Computed values

Mg$_4$Ni$_3$Cu (P4/mmm, tetragonal) by DFT-r2SCAN → volume-specific absorption cross-section σ$_{abs}$/V of a small sphere in H₂O (400–700 nm) 19 μm²/μm³, volume-specific absorption cross-section σ$_{abs}$/V of a small sphere in H₂O (700–1350 nm) 5.0 μm²/μm³
Li$_2$FeCrO$_4$ (P-1, triclinic) by r²SCAN+U → electron effective mass m* 14.00 mₑ
TlNpNbO$_6$ (P-31c, trigonal) by DFT-r2SCAN → effective mass of holes in the a–b plane 5.8 mₑ, m$_h$* along c 1.6 mₑ
NbVZn4 (F-43m) by DFT-r2SCAN → unscreened Drude plasma energy 2.85 eV, energy of the lowest-lying plasmon 15.76 eV, solar absorptivity of the opaque material 43 %, T$_{vis}$ of a 10 nm film 18 %, interband ε$_2$ averaged over 800–2500 nm 37
MgAg$_3$Zn (C2/c, monoclinic) by DFT-r2SCAN → DOS at the Fermi level 0.26 per eV per atom
Ba$_3$Pt$_2$O$_9$ (R-3c, rhombohedral) by DFT-r2SCAN → orbital-resolved DOS at E$_F$ for Ba 5d (eV⁻¹ per Ba atom) 0.048, orbital-resolved DOS at E$_F$ for Pt 5d (eV⁻¹ per Pt atom) 0.63, orbital-resolved DOS at E$_F$ for O 2p (eV⁻¹ per O atom) 0.29
Ag$_2$Cl$_{13}$ (P-1, triclinic) by r²SCAN+rVV10 → bulk modulus K 13 GPa
C$_{12}$H$_{12}$CoN$_8$ (P2$_1$/c, monoclinic) by r²SCAN+rVV10 shifted to the HSE06 gap → absorption threshold for vertical transitions at α = 1 μm⁻¹ 3.55 eV, calculated absorption onset relative to the band gap 0.08 eV, absorption threshold for vertical transitions at α = 10 μm⁻¹ 4.73 eV, optical absorption coefficient for vertical transitions at a wavelength of 589 nm 0.00 per μm, ideal PCE at 0.5 μm absorber thickness (direct transitions only) 0.9 %
Sr$_3$Ca$_2$Mg$_4$ (P-3m1, trigonal) by DFT-r2SCAN → mean atoms-in-molecules (AIM) charge on Sr 1.06 e, mean atoms-in-molecules (AIM) charge on Ca 1.13 e, mean atoms-in-molecules (AIM) charge on Mg -1.36 e
V$_3$BO$_6$ (Pnma, orthorhombic) by r²SCAN+U → ⟨V$_{Bader}$⟩(V) 8.2 Å^3, ⟨V$_{Bader}$⟩(B) 1.2 Å^3, ⟨V$_{Bader}$⟩(O) 11.8 Å^3
Ce5Nb2O12 (C2/m) by r²SCAN+U → n(Ce 5d) per atom summed over filled states 1.1, band center ε_5d − E$_{VBM}$ of occupied Ce states -4.90 eV, n(Ce 4f) per atom summed over filled states 1.2, band center ε_4f − E$_{VBM}$ of occupied Ce states -0.50 eV, n(Nb 4d) per atom summed over filled states 2.7, band center ε_4d − E$_{VBM}$ of occupied Nb states -5.82 eV
Ca5MgZn2 (I4/mcm) by DFT-r2SCAN → worst-axis ρ$_{0λ}$ 18.2 ×10⁻¹⁶ Ω m²